First-principles data

isolated K adatom on an unsupported 1T-SnS₂ monolayer | HSE06 (remark: depends on the cell's size; not checked against measurements) | binding energy of the free neutral atom to the sheet (positive if bound): 2.46 eV